DFT results

compound, case, method, remark, distance from Si to its nearest bonded Ni neighbour [Å], largest bonded Si–Ni distance [Å], length of the Si–Si bond [Å], surface–adsorbate Si–Cl bond length [Å]
"bare NiSi(010), in the setting Pnma, whose b is the shortest axis", "surface Si atom (bonded to 4 Ni and Si, and to Cl of the adsorbate; level with the adsorbate-free surface's top heavy atom) beside intact adsorbed WOCl4, coverage 0.89 per nm²", r2SCAN+rVV10, "the thin slab distorts; the surface is metastable, as it has a lower form; at best metastable, as a reacted form is lower", 2.26, 2.39, 2.47, 2.22